## NaGaF4 (I4_1/a)
an optimally tuned hybrid with spin-orbit coupling results
calculated band gap: 11.52 eV

## Bi2Ni5O12 (C2/m)
hybrid DFT (HSE06) results
calculated band gap: 1.39 eV